DFT results

VInLi2 (#194), under 2 GPa pressure; LDA; calculated energy band gap: 0.00 eV
4H-SiC (P63mc), -1% biaxial strain in the (11-20) plane; LDA; calculated energy band gap: 2.11 eV [experiment: unstrained SiC (4H, P63mc): band gap = 3.25 eV (298 K)]
GeSiN2O (#9); BLYP; calculated energy band gap: 3.31 eV
PbSi3C (#12), under 4 GPa pressure; rev-vdW-DF2; calculated energy band gap: 0.00 eV